Simulation summary

| formula | symmetry | theory | remark | result | measured |
|---|---|---|---|---|---|
| monoclinic Nb<sub>9</sub>O<sub>25</sub>As | C2, No. 5 | DFT-HSE06 | - | computed direct gap E<sub>g</sub>^dir 3.85 eV; computed band gap with SOC 3.75 eV | - |
| hexagonal In<sub>4</sub>Ni<sub>8</sub>Ca<sub>3</sub> | P6<sub>3</sub>mc, No. 186 | DFT-PBEsol | - | formation energy from the elements -0.3 eV atom⁻¹ | - |
| monoclinic silica | C2/m, No. 12 | DFT-r2SCAN | - | ρ 1.76 g/cc; decomposition energy ΔE<sub>d</sub> (compound minus competing phases) 21 meV atom⁻¹; atomisation energy per atom 6.45 eV atom⁻¹ | SiO2 (amorphous, fused quartz): density 2200 kg/m³, or 2.2 g/cm³ (298 K); SiO2 (phase not stated): cohesive energy 1857 kJ/mol (atomisation enthalpy) |
| monoclinic Co<sub>6</sub>Fe | C2/m, No. 12 | revTPSS | - | computed band gap 0.0 eV | - |
| tetragonal Zn<sub>3</sub>Nb | I4/mmm, No. 139 | DFT-r2SCAN | - | maximum local magnetic moment 0.38 μ_B; spontaneous magnetization 0.00 T; absolute DOS spin polarization at E<sub>F</sub> 0.00 %; energetic preference for ferromagnetism over the lowest-lying alternative ordering -8.7 meV per magnetic atom | - |
| tetragonal Al<sub>3</sub>Os | P4<sub>2</sub>/mnm, No. 136 | r²SCAN+rVV10 | - | atomic volume 18 Å³ per atom | - |
| Y15VSe16S16 | P1 | DFT-r2SCAN | - | modulus of rigidity 25 GPa; Young's modulus E 65 GPa | - |
| monoclinic HgAg<sub>2</sub>F<sub>5</sub> | C2/c, No. 15 | DFT-r2SCAN | the magnetic order is undecided | net magnetization 0.0 μB/atom | - |
| layered MoLiO<sub>2</sub> | R-3m, No. 166 | DFT-PBEsol | - | net magnetization 0.0 μB/atom | - |
| rhombohedral Na<sub>2</sub>Sb<sub>4</sub>O<sub>11</sub> | R-3c, No. 167 | DFT-HSE06 | - | computed direct gap E<sub>g</sub>^dir 2.84 eV | - |
| rhombohedral Sn<sub>3</sub>Bi<sub>2</sub>Te<sub>2</sub>S<sub>4</sub> | R-3m, No. 166 | r²SCAN+rVV10 | - | bulk modulus K 39 GPa | - |
| monoclinic VHfO<sub>4</sub> | P2/c, No. 13 | DFT-r2SCAN | - | formation energy from the elements -3.2 eV atom⁻¹ | - |
| tetragonal AlHg<sub>2</sub>CuTe<sub>4</sub> | I-4, No. 82 | r²SCAN+rVV10 | - | atomic volume 31 Å³ per atom | - |
| rhombohedral PbSr<sub>2</sub>BaF<sub>8</sub> | R-3m, No. 166 | DFT-r2SCAN | - | formation energy from the elements -3.8 eV atom⁻¹ | - |
| orthorhombic HfGeTe<sub>3</sub> | Pnma, No. 62 | DFT-HSE06 | - | computed direct gap E<sub>g</sub>^dir 0.55 eV | - |
| tetragonal Ga<sub>3</sub>BiTe<sub>2</sub> | I4/mmm, No. 139 | r²SCAN+rVV10 | - | modulus of rigidity 30 GPa; Young's modulus E 75 GPa | - |
| orthorhombic strontium monosilicide | Pnma, No. 62 | DFT-r2SCAN | - | computed band gap 0.0 eV | - |
| orthorhombic CuCa<sub>3</sub>Si<sub>2</sub> | Pnma, No. 62 | r²SCAN+rVV10 | - | atomic volume 24 Å³ per atom | - |
| (11-1) monoclinic AlMgLiSe<sub>3</sub> surface | Cc, No. 9 | DFT-r2SCAN | - | surface formation energy 0.6 J m⁻² | - |
| Ge2Te3 | P-3 | r²SCANh | - | net magnetization 0.0 μB/atom | - |
| filled skutterudite Ru<sub>4</sub>CaAs<sub>12</sub> | - | DFT-r2SCAN | - | atomic volume 18 Å³ per atom | - |
| (111) orthorhombic La<sub>2</sub>Te<sub>2</sub>S surface | Pnma, No. 62 | r²SCAN+rVV10 | - | surface formation energy 0.8 J m⁻² | - |
| cubic Ce<sub>3</sub>SiI<sub>3</sub> | I4<sub>1</sub>32, No. 214 | DFT-r2SCAN | - | ρ 5.50 g/cc; decomposition energy ΔE<sub>d</sub> (compound minus competing phases) -37 meV atom⁻¹; atomisation energy per atom 4.26 eV atom⁻¹; DOS(E<sub>F</sub>) 0.60 per eV per atom | - |
| Sn13O10F6 | C2/c | the study of doping limits (r²SCAN, against HSE06's band edges) | - | p-type pinning level E<sub>pin</sub> − E<sub>VBM</sub> 1.22 eV | - |